Computed values

r²SCAN molecular dynamics run on uncovered HfN(100) substrate, recoil ejection of Hf from the surface, T = 0 K, cell area A = 0.82 nm², E_recoil = 10.5 eV, outward and ⊥ surface, Hf bound to 5 substrate N atoms, height −0.14 Å relative to the topmost atom, single trajectory finished: Hf restoring force (t = 178.86 fs) = 0.65 eV/Å, Hf restoring force (t = 226.57 fs) = 0.51 eV/Å